{"compound": "gaseous RuH3", "system": "name: ruthenium trihydride", "method": "binary-encounter-Bethe (BEB) theory on Hartree-Fock orbitals with an ωB97M-V threshold", "remark": "not checked against measurements", "σ_ion (total, electron impact, 10 eV) [Å²]": 0.115}
{"compound": "gaseous PCl", "system": "name: phosphorus monochloride", "method": "binary-encounter-Bethe (BEB) theory on G0W0 levels//ωB97X-D3(BJ)", "remark": "not checked against measurements", "σ_ion (total, electron impact, 10 eV) [Å²]": 0.107, "σ_ion (total, electron impact, 12 eV) [Å²]": 0.516, "σ_ion (total, electron impact, 15 eV) [Å²]": 1.50, "σ_ion (total, electron impact, 20 eV) [Å²]": 3.30, "σ_ion (total, electron impact, 30 eV) [Å²]": 5.59, "σ_ion (total, electron impact, 50 eV) [Å²]": 7.10}
{"compound": "gaseous Al(NCO)", "system": "name: (isocyanato)aluminium", "method": "binary-encounter-Bethe (BEB) theory on G0W0 levels//ωB97X-D3(BJ)", "remark": "not checked against measurements", "σ_ion (total, electron impact, 10 eV) [Å²]": 0.148, "σ_ion (total, electron impact, 12 eV) [Å²]": 0.740, "σ_ion (total, electron impact, 15 eV) [Å²]": 1.81, "σ_ion (total, electron impact, 20 eV) [Å²]": 3.52, "σ_ion (total, electron impact, 30 eV) [Å²]": 5.84, "σ_ion (total, electron impact, 50 eV) [Å²]": 7.62}
{"compound": "gaseous MgCpCl", "system": "name: chloro(cyclopentadienyl)magnesium", "method": "binary-encounter-Bethe (BEB) theory on G0W0 levels//ωB97X-D3(BJ)", "remark": "not checked against measurements", "σ_ion (total, electron impact, 10 eV) [Å²]": 0.208, "σ_ion (total, electron impact, 12 eV) [Å²]": 1.11, "σ_ion (total, electron impact, 15 eV) [Å²]": 3.35, "σ_ion (total, electron impact, 20 eV) [Å²]": 7.34, "σ_ion (total, electron impact, 30 eV) [Å²]": 12.9, "σ_ion (total, electron impact, 50 eV) [Å²]": 17.0}
{"compound": "gaseous 4-NCC6H4NH2", "system": "name: 4-aminobenzonitrile", "method": "binary-encounter-Bethe (BEB) theory on G0W0 levels//ωB97X-D3(BJ)", "remark": "not checked against measurements", "σ_ion (total, electron impact, 10 eV) [Å²]": 0.285, "σ_ion (total, electron impact, 12 eV) [Å²]": 0.972, "σ_ion (total, electron impact, 15 eV) [Å²]": 2.79, "σ_ion (total, electron impact, 20 eV) [Å²]": 6.65, "σ_ion (total, electron impact, 30 eV) [Å²]": 12.6, "σ_ion (total, electron impact, 50 eV) [Å²]": 17.7}
{"compound": "gaseous AlCl2(Me-amd)", "system": "name: dichloro(N,N'-dimethylacetamidinato)aluminium", "method": "binary-encounter-Bethe (BEB) theory on G0W0 levels//ωB97X-D3(BJ)", "remark": "not checked against measurements", "σ_ion (total, electron impact, 10 eV) [Å²]": 0.136, "σ_ion (total, electron impact, 12 eV) [Å²]": 0.788, "σ_ion (total, electron impact, 15 eV) [Å²]": 3.43, "σ_ion (total, electron impact, 20 eV) [Å²]": 8.97, "σ_ion (total, electron impact, 30 eV) [Å²]": 16.9, "σ_ion (total, electron impact, 50 eV) [Å²]": 23.2}
{"compound": "gaseous HfH(vinyl)3", "system": "name: hydridotrivinylhafnium", "method": "binary-encounter-Bethe (BEB) theory on G0W0 levels//ωB97X-D3(BJ)", "remark": "not checked against measurements", "σ_ion (total, electron impact, 10 eV) [Å²]": 0.0880, "σ_ion (total, electron impact, 12 eV) [Å²]": 1.82, "σ_ion (total, electron impact, 15 eV) [Å²]": 4.72, "σ_ion (total, electron impact, 20 eV) [Å²]": 9.59, "σ_ion (total, electron impact, 30 eV) [Å²]": 16.2, "σ_ion (total, electron impact, 50 eV) [Å²]": 20.9}
{"compound": "gaseous RuI(CO)2", "system": "name: dicarbonyliodoruthenium", "method": "binary-encounter-Bethe (BEB) theory on Hartree-Fock orbitals with an ωB97M-V threshold", "remark": "not checked against measurements", "σ_ion (total, electron impact, 10 eV) [Å²]": 0.379}
{"compound": "gaseous RuBr2(CO)3", "system": "name: dibromotricarbonylruthenium", "method": "binary-encounter-Bethe (BEB) theory on Hartree-Fock orbitals with an ωB97M-V threshold", "remark": "not checked against measurements", "σ_ion (total, electron impact, 10 eV) [Å²]": 0.133}
{"compound": "gaseous OsOCl3", "system": "name: trichlorooxoosmium", "method": "binary-encounter-Bethe (BEB) theory on G0W0 levels//ωB97X-D3(BJ)", "remark": "not checked against measurements", "σ_ion (total, electron impact, 10 eV) [Å²]": 0.0640, "σ_ion (total, electron impact, 12 eV) [Å²]": 0.431, "σ_ion (total, electron impact, 15 eV) [Å²]": 2.18, "σ_ion (total, electron impact, 20 eV) [Å²]": 6.14, "σ_ion (total, electron impact, 30 eV) [Å²]": 11.4, "σ_ion (total, electron impact, 50 eV) [Å²]": 15.8}
{"compound": "gaseous LaCl2(OtBu)", "system": "name: (tert-butoxo)dichlorolanthanum", "method": "binary-encounter-Bethe (BEB) theory on Hartree-Fock orbitals with an ωB97M-V threshold", "remark": "not checked against measurements", "σ_ion (total, electron impact, 10 eV) [Å²]": 0.0140, "σ_ion (total, electron impact, 12 eV) [Å²]": 0.384, "σ_ion (total, electron impact, 15 eV) [Å²]": 2.91, "σ_ion (total, electron impact, 20 eV) [Å²]": 8.11, "σ_ion (total, electron impact, 30 eV) [Å²]": 15.2, "σ_ion (total, electron impact, 50 eV) [Å²]": 21.5}
{"compound": "gaseous Ru(PF3)4", "system": "name: tetrakis(trifluorophosphine)ruthenium", "method": "binary-encounter-Bethe (BEB) theory on G0W0 levels//ωB97X-D3(BJ)", "remark": "not checked against measurements", "σ_ion (total, electron impact, 10 eV) [Å²]": 0.317, "σ_ion (total, electron impact, 12 eV) [Å²]": 1.09, "σ_ion (total, electron impact, 15 eV) [Å²]": 2.50, "σ_ion (total, electron impact, 20 eV) [Å²]": 6.27, "σ_ion (total, electron impact, 30 eV) [Å²]": 15.0, "σ_ion (total, electron impact, 50 eV) [Å²]": 24.2}
{"compound": "gaseous HfF2Cl", "system": "name: chlorodifluorohafnium", "method": "binary-encounter-Bethe (BEB) theory on G0W0 levels//ωB97X-D3(BJ)", "remark": "not checked against measurements", "σ_ion (total, electron impact, 10 eV) [Å²]": 0.235, "σ_ion (total, electron impact, 12 eV) [Å²]": 0.475, "σ_ion (total, electron impact, 15 eV) [Å²]": 1.32, "σ_ion (total, electron impact, 20 eV) [Å²]": 3.42, "σ_ion (total, electron impact, 30 eV) [Å²]": 6.37, "σ_ion (total, electron impact, 50 eV) [Å²]": 8.89}
{"compound": "gaseous PdH(hfac)", "system": "name: (hexafluoroacetylacetonato)hydridopalladium", "method": "binary-encounter-Bethe (BEB) theory on Hartree-Fock orbitals with an ωB97M-V threshold", "remark": "not checked against measurements", "σ_ion (total, electron impact, 10 eV) [Å²]": 0.0410, "σ_ion (total, electron impact, 12 eV) [Å²]": 0.301, "σ_ion (total, electron impact, 15 eV) [Å²]": 1.06, "σ_ion (total, electron impact, 20 eV) [Å²]": 3.35, "σ_ion (total, electron impact, 30 eV) [Å²]": 9.16, "σ_ion (total, electron impact, 50 eV) [Å²]": 15.8}
{"compound": "gaseous WF3(OH)", "system": "name: trifluoro(hydroxo)tungsten", "method": "binary-encounter-Bethe (BEB) theory on G0W0 levels//ωB97X-D3(BJ)", "remark": "not checked against measurements", "σ_ion (total, electron impact, 10 eV) [Å²]": 0.188, "σ_ion (total, electron impact, 12 eV) [Å²]": 0.503, "σ_ion (total, electron impact, 15 eV) [Å²]": 0.976, "σ_ion (total, electron impact, 20 eV) [Å²]": 2.68, "σ_ion (total, electron impact, 30 eV) [Å²]": 5.70, "σ_ion (total, electron impact, 50 eV) [Å²]": 8.65}
{"compound": "gaseous GeEt2", "system": "name: diethylgermanium", "method": "binary-encounter-Bethe (BEB) theory on G0W0 levels//ωB97X-D3(BJ)", "remark": "not checked against measurements", "σ_ion (total, electron impact, 10 eV) [Å²]": 0.587, "σ_ion (total, electron impact, 12 eV) [Å²]": 1.43, "σ_ion (total, electron impact, 15 eV) [Å²]": 3.31, "σ_ion (total, electron impact, 20 eV) [Å²]": 7.25, "σ_ion (total, electron impact, 30 eV) [Å²]": 12.5, "σ_ion (total, electron impact, 50 eV) [Å²]": 16.3}
{"compound": "gaseous In(NHMe)", "system": "name: (methylamido)indium", "method": "binary-encounter-Bethe (BEB) theory on G0W0 levels//ωB97X-D3(BJ)", "remark": "not checked against measurements", "σ_ion (total, electron impact, 10 eV) [Å²]": 0.677, "σ_ion (total, electron impact, 12 eV) [Å²]": 1.45, "σ_ion (total, electron impact, 15 eV) [Å²]": 2.74, "σ_ion (total, electron impact, 20 eV) [Å²]": 4.95, "σ_ion (total, electron impact, 30 eV) [Å²]": 7.92, "σ_ion (total, electron impact, 50 eV) [Å²]": 10.4}
{"compound": "gaseous Zr(vinyl)(OMe)3", "system": "name: trimethoxo(vinyl)zirconium", "method": "binary-encounter-Bethe (BEB) theory on G0W0 levels//ωB97X-D3(BJ)", "remark": "not checked against measurements", "σ_ion (total, electron impact, 10 eV) [Å²]": 0.186, "σ_ion (total, electron impact, 12 eV) [Å²]": 1.43, "σ_ion (total, electron impact, 15 eV) [Å²]": 3.89, "σ_ion (total, electron impact, 20 eV) [Å²]": 9.28, "σ_ion (total, electron impact, 30 eV) [Å²]": 16.9, "σ_ion (total, electron impact, 50 eV) [Å²]": 23.5}
{"compound": "gaseous Pd(allyl)F", "system": "name: (allyl)fluoropalladium", "method": "binary-encounter-Bethe (BEB) theory on G0W0 levels//ωB97X-D3(BJ)", "remark": "not checked against measurements", "σ_ion (total, electron impact, 10 eV) [Å²]": 0.0811, "σ_ion (total, electron impact, 12 eV) [Å²]": 0.692, "σ_ion (total, electron impact, 15 eV) [Å²]": 2.29, "σ_ion (total, electron impact, 20 eV) [Å²]": 5.33, "σ_ion (total, electron impact, 30 eV) [Å²]": 9.87, "σ_ion (total, electron impact, 50 eV) [Å²]": 13.9}
{"compound": "gaseous HfCl3(NHtBu)", "system": "name: (tert-butylamido)trichlorohafnium", "method": "binary-encounter-Bethe (BEB) theory on G0W0 levels//ωB97X-D3(BJ)", "remark": "not checked against measurements", "σ_ion (total, electron impact, 10 eV) [Å²]": 0.0422, "σ_ion (total, electron impact, 12 eV) [Å²]": 0.376, "σ_ion (total, electron impact, 15 eV) [Å²]": 3.59, "σ_ion (total, electron impact, 20 eV) [Å²]": 10.3, "σ_ion (total, electron impact, 30 eV) [Å²]": 19.4, "σ_ion (total, electron impact, 50 eV) [Å²]": 26.6}
{"compound": "gaseous Cp", "system": "name: cyclopentadienyl radical", "method": "binary-encounter-Bethe (BEB) theory on G0W0 levels//ωB97X-D3(BJ)", "remark": "not checked against measurements", "σ_ion (total, electron impact, 10 eV) [Å²]": 0.388, "σ_ion (total, electron impact, 12 eV) [Å²]": 0.955, "σ_ion (total, electron impact, 15 eV) [Å²]": 2.20, "σ_ion (total, electron impact, 20 eV) [Å²]": 4.71, "σ_ion (total, electron impact, 30 eV) [Å²]": 8.47, "σ_ion (total, electron impact, 50 eV) [Å²]": 11.5}
{"compound": "gaseous LaCl2(SMe)", "system": "name: dichloro(methanethiolato)lanthanum", "method": "binary-encounter-Bethe (BEB) theory on G0W0 levels//ωB97X-D3(BJ)", "remark": "not checked against measurements", "σ_ion (total, electron impact, 10 eV) [Å²]": 0.212, "σ_ion (total, electron impact, 12 eV) [Å²]": 1.32, "σ_ion (total, electron impact, 15 eV) [Å²]": 4.56, "σ_ion (total, electron impact, 20 eV) [Å²]": 9.31, "σ_ion (total, electron impact, 30 eV) [Å²]": 15.2, "σ_ion (total, electron impact, 50 eV) [Å²]": 19.5}
{"compound": "gaseous BH(CO)", "system": "name: carbonylhydridoboron", "method": "binary-encounter-Bethe (BEB) theory on G0W0 levels//ωB97X-D3(BJ)", "remark": "not checked against measurements", "σ_ion (total, electron impact, 10 eV) [Å²]": 0.0681, "σ_ion (total, electron impact, 12 eV) [Å²]": 0.354, "σ_ion (total, electron impact, 15 eV) [Å²]": 0.744, "σ_ion (total, electron impact, 20 eV) [Å²]": 1.78, "σ_ion (total, electron impact, 30 eV) [Å²]": 3.51, "σ_ion (total, electron impact, 50 eV) [Å²]": 5.00}
{"compound": "gaseous RuCl(CO)", "system": "name: carbonylchlororuthenium", "method": "binary-encounter-Bethe (BEB) theory on G0W0 levels//ωB97X-D3(BJ)", "remark": "not checked against measurements; a ground state's spin is unsure", "σ_ion (total, electron impact, 10 eV) [Å²]": 0.103, "σ_ion (total, electron impact, 12 eV) [Å²]": 0.843, "σ_ion (total, electron impact, 15 eV) [Å²]": 2.59, "σ_ion (total, electron impact, 20 eV) [Å²]": 5.22, "σ_ion (total, electron impact, 30 eV) [Å²]": 8.90, "σ_ion (total, electron impact, 50 eV) [Å²]": 11.8}